First-principles data

crystal, symmetry, case, theory, remark, result
CoCuW2P4, "P-3m1, #164", -, SevenNet-0 (machine-learned potential), without LO-TO splitting, highest optical phonon frequency at Γ 369 cm^-1
Hf4C3O, Cmmm, -, GGA-PBEsol, -, mean atomic volume 12.1 Å^3/atom
LaAg, "Cmcm, #63", -, HSE, -, ΔEf -0.26 eV/atom
SrAuCuSi2, "I-4m2, #119", -, MS2, doubtful: it includes the strain energy of another functional's geometry, ΔEf -0.33 eV/atom
α-YC2, -, (001) in-plane biaxial strain of +2%, HISS, without LO-TO splitting, highest optical phonon frequency at Γ 1783 cm^-1
CdZnSnSe4, "I-4, #82", (001) in-plane biaxial strain of -1%, r²SCAN, without LO-TO splitting, highest optical phonon frequency at Γ 244 cm^-1
HfRuIrAl, "F-43m, #216", -, GGA-PBEsol, -, incompressibility 234 GPa
In2SSe2, "R-3m, #166", -, DFT-LDA, -, incompressibility 43 GPa
Pb2SeTe, "Pmm2, #25", under uniaxial strain of +0.8% in the [010] direction, HSE, -, distance from Pb to its farthest first-shell neighbor 3.457 angstrom; strain averaged over the two transverse directions -0.076 %
Cd3PbSe4, R3m, -, HSE, without LO-TO splitting, highest optical phonon frequency at Γ 192 cm^-1
VIr2Rh, P4/mmm, -2% biaxial strain in the (110) plane, DFT-LDA, -, mean atomic volume 12.9 Å^3/atom
Mg2BeHgZn2TeS5, P1, -, r²SCAN, -, D_calc 4.271 g/cm³; ⟨dNN⟩ 2.322 angstrom; lattice constant a 5.638 angstrom; b lattice parameter 5.639 angstrom; lattice parameter c 8.713 angstrom; average distance from Te to its 4 nearest neighbors 2.584 angstrom
MgYAuGa, "F-43m, #216", under uniaxial strain of -1% in the [110] direction, GGA-PBEsol, doubtful, D(E) averaged from about 0.2 eV below to about 0.2 eV above EF 0.334 states/eV per atom; mean Fermi speed 8.307 10⁵ m/s
SrCu2Te2, I4/mmm, -, HSE, -, wavenumber of the lowest-lying optical phonon at the Brillouin zone centre (negative if imaginary) 45.77 cm^-1
Hg3SSe2, "C2/c, #15", -, r²SCAN, -, average of the 6 shortest interatomic distances from the Hg site 3.106 angstrom
pyrochlore Sc2Si2O7, Fd-3m, -3% biaxial strain in the (111) plane, r²SCAN, without LO-TO splitting, highest optical phonon frequency at Γ 974 cm^-1